Simulation summary

Within r²SCAN+U, orthorhombic YCrO3 (yttrium chromite) in Pnma (evaluated at temperature T = 300 K) is found to have a lattice thermal conductivity κ_L of 9.6 W/(m·K), an isotopically pure lattice thermal conductivity of 9.6 W/(m·K), a lattice thermal conductivity κ_L for 100 nm grains of 5.7 W/(m·K), a lattice thermal diffusivity (D_lat) of 3.3 mm²/s, a C_V per unit volume of 2.87 MJ/(m³ K) and a heat-capacity-weighted anharmonic linewidth-to-frequency ratio in percent of 1.4.
Ca4GeSe5 in I4 was studied in r²SCAN+rVV10 (remark: without LO-TO splitting), where its highest-frequency Γ mode without LO–TO splitting equals 213 cm-1.
Within r²SCAN, SnSi2O6 in C2/c is found to have an ε(0) of 6.7.
triclinic BaFe2(PO4)2 in P1 (evaluated at temperature T = 300 K) was studied in r²SCAN+U, where its median group velocity of heat-carrying phonons along the direction of lowest thermal conductivity equals 1.7 km/s and its median phonon lifetime (heat-carrying modes, minimum-κ direction) equals 7.7 ps.
Within HSE, langasite-type CTAS is found to have a clamped-ion dielectric permittivity ε(∞) of 2.98, a refractive index n of 1.73, a birefringence magnitude of 0.034, a normal-incidence reflectivity from ε_∞ of 0.071 and an electronic dipole polarizability of 26.0 Å³ per formula unit.
Within r²SCAN with spin–orbit coupling, electrons in Lu2TiO5 in Cmcm (remark: The electrons are so heavy that they may hop rather than move in bands, which the calculation assumes) is found to have a Seebeck coefficient at 600 K and a carrier concentration of 1e+18 cm⁻³ of -840 uV/K, a Seebeck coefficient at 600 K and a carrier concentration of 1e+19 cm⁻³ of -641 uV/K, a Seebeck coefficient at 600 K and a carrier concentration of 1e+20 cm⁻³ of -443 uV/K and a Seebeck coefficient at 600 K and a carrier concentration of 1e+21 cm⁻³ of -242 uV/K.
Ba3Mg2Sb4 in C2/m was studied in r²SCAN+rVV10, where its rms vibrational amplitude of barium along a single axis at T = 298 K equals 0.113 Å, its rms vibrational amplitude of magnesium along a single axis at T = 298 K equals 0.115 Å and its rms vibrational amplitude of antimony along a single axis at T = 298 K equals 0.108 Å.
Within r²SCAN, hexagonal SrZrSi3O9 in P-6c2 (evaluated at temperature T = 300 K) is found to have a frequency ω at which the normalized cumulative κ_L reaches 50% of 56 cm-1 and a frequency ω at which the normalized cumulative κ_L reaches 90% of 308 cm-1.
O 1s core-level photoemission in orthorhombic CrAsO4 (chromium(III) arsenate) in Pnma was studied in HSE, where its E_B referred to the valence-band maximum (VBM) equals 527.97 eV.
Within r²SCAN, orthorhombic BaGa2O3S in Imm2 is found to have a vibrational frequency with the highest IR intensity of 668 cm-1, an intensity of the strongest IR band of 644 km/mol, a total IR intensity of 3785 km/mol and a frequency of the highest polar LO mode of 809 cm-1.
tetragonal PdCrTiO6 in P4_2nm was studied in r²SCAN (remark: may be too low, without LO-TO splitting), where its max. phonon frequency equals 780 cm-1.
Hole carriers in rhombohedral MgZnTeSe in R3m was studied in HSE06 with spin–orbit coupling, where its max. power factor/τ (T = 300 K) equals 5.5 ×10¹⁰ W/(m K² s), its max. power factor/τ (T = 600 K) equals 12 ×10¹⁰ W/(m K² s) and its max. power factor/τ (T = 900 K) equals 18 ×10¹⁰ W/(m K² s).